In4P3As (#38) / PET-OMAD-S (machine-learned potential) / formation energy per atom -0.20 eV/atom
La2Rh2In (#127) / GGA-PBEsol / formation energy per atom -0.69 eV/atom
ZrReS4 (P-6m2) / PBE+D3(BJ) / formation energy per atom -0.89 eV/atom
In2Si2O7 (#12) / GGA-PBEsol / formation energy per atom -2.32 eV/atom
Ga2AlAs3 (I-4m2) / PW91 (remark: doubtful: it includes the strain energy of another functional's geometry) / formation energy per atom -0.40 eV/atom
HfVS4 (P-3m1) / LDA (remark: doubtful: it includes the strain energy of another functional's geometry) / formation energy per atom -1.40 eV/atom
ZnMn5Ir2 (#38) / LAK (remark: doubtful: it includes the strain energy of another functional's geometry) / formation energy per atom 0.00 eV/atom
Ge2VBiS5 (#156) / LDA (remark: doubtful: it includes the strain energy of another functional's geometry) / formation energy per atom -0.42 eV/atom
Rh4CoPb2P (#55) / GGA-PBE / formation energy per atom -0.04 eV/atom
ZnHgSe2 (P-4m2) / PET-OMAD-S (machine-learned potential) / formation energy per atom -0.42 eV/atom
NbW (#166) / PET-OMat-S (machine-learned potential) / formation energy per atom -0.02 eV/atom
Ga4P2AsSb (#8) / GGA-PBE (remark: doubtful: it includes the strain energy of another functional's geometry) / formation energy per atom -0.28 eV/atom
NbZrGe2O8 (I-4m2) / r2SCAN+rVV10 / formation energy per atom -2.47 eV/atom
Cs2Na2PBr (#99) / GGA-PBEsol (remark: doubtful: it includes the strain energy of another functional's geometry) / formation energy per atom -0.78 eV/atom
CdB4Ge (#47) / GGA-PBE / formation energy per atom 0.55 eV/atom
TlVCGe (R3m) / PW91 (remark: doubtful: it includes the strain energy of another functional's geometry) / formation energy per atom 0.88 eV/atom